{"compound": "monoclinic HfO2", "space_group": "P21/c", "system": "Si on Hf's site, charge 0, atom: O with 1 Si at 1.71 Å and 3 Hf at 2.35 to 2.77 Å, 1.7 Å from the defect", "method": "DFT (r2SCAN)", "O Bader charge q (ground state) [e]": -1.51, "defect-induced change in the Bader charge on oxygen [e]": -0.16}
{"compound": "H-decorated N dangling bond at an Si–N–Si site close to the Si4O5N2-on-Si(001) interface", "system": "within non-crystalline Si4O5N2, 4.5 Å from interface no. 2", "method": "DFT (r2SCAN)", "remark": "one site in one model; a lower structure may be missing; not checked against measurements", "binding energy (positive if bound) relative to interstitial H 4.3 Å into the amorphous Si4O5N2 (Fermi level at the VBM of Si) [eV]": 3.05, "binding energy (positive if bound) relative to interstitial H 4.3 Å into the amorphous Si4O5N2 (Fermi level at mid-gap of Si) [eV]": 2.85, "binding energy (positive if bound) relative to interstitial H 4.3 Å into the amorphous Si4O5N2 (Fermi level at the CBM of Si) [eV]": 2.09}
{"compound": "Mo(NH2)Br4 on Mo/N-terminated β-Mo2N(001)", "method": "RPBE//rev-vdW-DF2", "remark": "the same calculation in rev-vdW-DF2 missed its lab check", "formation energy referenced to solid Mo and gas-phase HBr, NH3 and H2 [eV]": -5.25}
{"compound": "one Ir atom on free-standing monolayer 1H-MoS2 with one S vacancy in the upper face", "method": "rev-vdW-DF2 on r²SCAN+rVV10 geometries", "remark": "not checked against measurements", "through-layer migration barrier for an atom landing on the upper face, relative to its landing site [eV]": 4.23, "Ea for penetration of the sheet from below, from the landing site [eV]": 2.14}
{"compound": "exchange reaction Rh(CH2CHCH2)3(g) + SiH2Cl2(g) → RhH(CH2CHCH2)2(g) + SiHCl2CH2CHCH2(g)", "method": "r²SCAN-D4//ωB97X-D3(BJ)", "remark": "not checked against measurements", "enthalpy change from reactants to products at 298 K [kJ mol⁻¹]": 9.7}
{"compound": "shorted SrRuO3(001)/PbTiO3(001)/SrRuO3(001) MFM stack (tetragonal P4mm ferroelectric, SrO electrode termination)", "system": "17 cation planes thick, ending in TiO2, cubic perovskite SrRuO3 strained to fit the film, abrupt single-domain model, with Hf in place of all the outermost cations at its top interface, at the top electrode", "method": "PBEsol on r²SCAN+rVV10 geometries", "remark": "the same calculation in r2SCAN+rVV10 missed its lab check; sensitive to spin; a band edge is near the Fermi level in r2SCAN+rVV10, so carriers may spill into the film; carriers spilled into the film in r2SCAN+rVV10, so barriers and fields reflect a pinned band edge, not the interface; includes any change in the interface's bonding", "ΔΦB for electrons (P away from electrode − P toward electrode) [eV]": 0.84}
{"compound": "a stack of SiO2 on GaN(1-100)", "system": "interface 1", "method": "DFT (r2SCAN)", "remark": "one small model of the interface; the same calculation in HSE06 missed its lab check", "valence band discontinuity, Ev(GaN) − Ev(amorphous SiO2) [eV]": 0.61, "height of the amorphous SiO2 conduction band edge above that of GaN [eV]": 3.39}
{"compound": "amorphous multicomponent oxide with In, Ga and Zn cations in a mole ratio of 1:4:1", "system": "O atom (bonded to 4 Ga; 3.40 Å from the defect) at an O vacancy holding one H (charge +1; as H on metal; the missing O was bonded to 3 Ga; nearest metals Ga at 1.8 Å, Ga at 2.3 Å, Ga at 2.8 Å, Ga at 3.0 Å and Ga at 3.1 Å)", "method": "DFT (r2SCAN)", "remark": "such values missed their lab check; a learned potential made the glass", "oxygen-17 quadrupolar coupling C_Q [MHz]": 3.12, "electric-field-gradient (EFG) asymmetry η": 0.28}
{"compound": "interstitial H near the interface of SiO2 with the polar 4H-SiC faces, (0001) and (000-1)", "system": "0.3 Å into the amorphous SiO2 from interface 2, the C face, (000-1), of 4H-SiC against SiO2, bonded to 1 C + 1 Si at charge +1, bonded to 1 Si at charge -1", "method": "hybrid DFT (HSE06)", "remark": "one site in one model; this method missed its lab check; includes rebonding", "total mass-weighted displacement, +1/0 [amu^½ Å]": 6.9}
{"compound": "a-Ga2O3", "system": "Ga atom (neighbours O at 1.85, 1.86 and 1.87 Å; H at 1.93 Å; nearest metal Ga at 2.71 Å; 1.65 Å from the defect) at an O vacancy holding one H (charge 0; as H on metal; the missing O was bonded to 3 Ga; nearest metals Ga at 1.6 Å, Ga at 1.8 Å, Ga at 2.0 Å, Ga at 3.2 Å and Ga at 3.4 Å)", "method": "LAK on r²SCAN geometries", "remark": "not checked against measurements; a learned potential made the glass; the isotropic part lacks core polarization; this form is never the stable one in HSE06", "isotropic average Tr(A)/3 of the ⁶⁹Ga hyperfine tensor [MHz]": 1211, "⁶⁹Ga principal hyperfine coupling (smallest in magnitude) [MHz]": 1162, "⁶⁹Ga hyperfine tensor eigenvalue of second-largest magnitude [MHz]": 1166, "principal value of A(⁶⁹Ga) with the largest magnitude [MHz]": 1304}
{"compound": "TiI3* ⟶ TiI2* + I* at the Al-terminated (110) facet of γ-phase TiAl", "method": "rev-vdW-DF2", "remark": "this method puts whole depositions too far uphill", "energy change of the surface reaction, each species adsorbed on its own [eV]": 0.22}
{"compound": "AlHMe2 adsorbed on Si(100)-(2×1), with one Cl on each dimer atom", "system": "molecular adsorbate, areal density 0.85 nm⁻²", "method": "ωB97M-V//r²SCAN+rVV10", "remark": "not checked against measurements; counts from the monomer, though the vapour can be largely dimers; at best metastable, as a reacted form is lower in r2SCAN+rVV10", "E_slab+ads − E_slab − E_ads,free [eV]": -0.50}
{"compound": "La-for-Zr substitution at the (010)-plane 180° ferroelectric domain wall in o-phase (Pca2_1) ZrO2", "system": "tetragonal mode preserved across the wall, polar layers in registry, charge state -1, defect at (0, 0, 0) in the nonpolar parent cell, one defect per 54 Å² of wall", "method": "PBEsol on r²SCAN+rVV10 geometries", "remark": "not checked against measurements; the wall slides freely from some places; uncorrected for its images' field, which can attract the wall", "defect-to-DW binding energy (positive means attraction) [eV]": 0.242}
{"compound": "a shorted capacitor of polar (Pca21) Hf0.5Zr0.5O2 (001) between Ta(110) electrodes", "system": "8 cation planes thick, ordered alloy, bcc Ta strained to fit the film, abrupt single-domain model, polarization counted from cubic fluorite, planes counted from the interface that the polarization points away from", "method": "r²SCAN+rVV10", "remark": "not checked against measurements", "mean QTAIM charge of the cations in cation plane 1 [e]": 2.38, "mean QTAIM charge of the cations in cation plane 2 [e]": 2.67, "mean QTAIM charge of the cations in cation plane 3 [e]": 2.67, "mean QTAIM charge of the cations in cation plane 4 [e]": 2.67, "mean QTAIM charge of the cations in cation plane 5 [e]": 2.67, "mean QTAIM charge of the cations in cation plane 6 [e]": 2.67}
{"compound": "the reaction CH3CCH2* → CH2CCH2* + H* on Al/Ir-terminated IrAl(110)", "method": "optB88-vdW//rev-vdW-DF2", "remark": "not checked against measurements", "energy change of the surface reaction, each species adsorbed on its own [eV]": -0.07}
{"compound": "free-standing Hf0.5Zr0.5O2 slab (parent phase: tetragonal P42/nmc, orientation: (101), cation layers: 5)", "system": "3.6 × 3.6 × 5.2 Å cell setting, Hf/Zr ordered in alternate layers, 1 O removed per 45 Å² of each surface and 2 F added per atom removed", "method": "r²SCAN+rVV10", "remark": "not checked against measurements", "mean bond length of F bound to 1 cation (at the face with the higher vacuum level) [Å]": 1.90, "mean Bader charge of F bound to 1 cation (at the face with the higher vacuum level) [e]": -0.68, "avg. F bond length (F CN = 2, higher-E_vac side) [Å]": 2.26, "mean QTAIM charge of F coordinated by 2 cations at the surface with the higher vacuum level [e]": -0.79, "avg. O bond length (O CN = 3, higher-E_vac side) [Å]": 2.15, "mean QTAIM charge of O coordinated by 3 cations at the surface with the higher vacuum level [e]": -1.32}
{"compound": "gas-phase reaction Ru(C6H6)(tmm) → Ru(C6H6) + tmm", "system": "tmm: trimethylenemethane", "method": "CCSD(T)//PBE0-D3(BJ)", "remark": "not checked against measurements; a species has a lower, rearranged form", "molar enthalpy of reaction at 298 K [kJ mol⁻¹]": 524.4}
{"compound": "cubic GaP", "space_group": "F-43m", "system": "arsenic on a phosphorus site at an antiphase domain boundary lying on (110), translated along the interface relative to the ideal geometry, total charge 0", "method": "r²SCAN (VASP)", "arsenic Bader net charge at the nearest site to the fault plane [e]": -0.4, "d_min(As–P) at the site closest to the fault plane [Å]": 2.319, "off-center displacement of As at the site closest to the fault plane [Å]": 0.03, "net atomic charge of As from Bader analysis, far from the fault [e]": -0.7, "distance from As to its nearest Ga neighbor in the bulk-like region far from the fault [Å]": 2.426, "off-site shift Δr(As) at a site remote from the fault [Å]": 0.00}
{"compound": "Ca-Ti co-doped wurtzite GaN with 4.17% Ca and 4.17% Ti on the cation sites", "system": "fully relaxed Ga44Ca2Ti2N48 supercell, one special quasi-random structure", "method": "DFT (PBEsol)", "remark": "not checked against measurements", "thickness coupling coefficient kt² [%]": 2.0}
{"compound": "AlN", "system": "Au_Al, charge state -2", "method": "DFT (r2SCAN)", "remark": "rough, as an atom is too loosely held to be harmonic", "k_stretch(Au–N) for the nearest N [eV/Å²]": 4.5, "radial force constant kr between Au and each of the 2nd to 4th closest neighbouring N atoms [eV/Å²]": 4.1}
{"compound": "Ge(110), with one H on each top Ge atom", "system": "etch step (*Ge)(*GeH)2GeH + H2O(g) + NH3(g) → (*Ge)(*GeH)2Ge(OH) + H2(g) + NH3(g) (H2O replacing H, with NH3 as the proton's relay), 1.36 nm² cell", "method": "HSE06-D3(BJ)//r²SCAN+rVV10 with a CCSD(T) cluster correction", "remark": "r2SCAN+rVV10 missed its lab check on barriers", "activation energy Ea with respect to the adsorbed reactant state [eV]": 1.90, "relative TS energy (separated reactants = 0) [eV]": 1.38, "backward barrier from the surface-bound products [eV]": 1.64}
{"compound": "amorphous multicomponent oxide with In, Ga and Zn cations in a mole ratio of 5:1:3", "system": "O atom (bonded to 3 In and 1 Zn; 3.70 Å from the defect) at interstitial H (charge +1; as a hydroxyl; nearest metals In at 2.5 Å, In at 2.5 Å, In at 3.0 Å, In at 3.0 Å and In at 3.0 Å)", "method": "HSE06 on r²SCAN geometries", "remark": "such values missed their lab check; a learned potential made the glass", "oxygen-17 quadrupolar coupling C_Q [MHz]": -1.31}
{"compound": "one Ru atom on free-standing graphene with a divacancy whose 4 rim atoms are replaced by N and O in turn", "method": "r²SCAN+rVV10", "remark": "not checked against measurements; the atom falls into the opening, which then holds it; leaving the opening costs more", "penetration barrier through the sheet from the landing site [eV]": 0.00}
{"compound": "isolated system of two neutral antimony atoms", "system": "collision: head-on, energy: CM frame, electronic state: lowest found", "method": "scalar-relativistic Hartree-Fock", "remark": "not checked against measurements", "minimum internuclear distance at a collision energy of 1000 eV [Å]": 0.740, "minimum internuclear distance at a collision energy of 3000 eV [Å]": 0.532}